Formula  System  Method  Remark  Shortest Co-Sc distance from the solute [Å]  Shortest Co-Al distance from the solute [Å]  Q_Bader(Co solute) [e]  Hirshfeld-partitioned magnetic moment of solute Co [μB]  Voronoi atomic volume of segregated Co [Å^3]
Co_Al substitutional defect at the coincidence-site interface of Al3Sc(111) and TiN(111), the latter N-terminated  most stable site, one solute atom per 0.87 nm², matched at 1:4 surface cells, rotated by 0°, TiN strained by -3.4% and -3.4%  r2SCAN meta-GGA  an idealized interface, with no sites tried inside the TiN  2.74  2.77  -1.10  1.42  16.1